Calculated properties

Ni2CuTe2S4 (space group Cm)
functional: HSE06+D3(BJ)
remark: doubtful: the cell and its end members may not have kept one structure
energy of mixing from Ni2CuTe6 and Ni2CuS6 in the C2/m structure: 66.11 meV/atom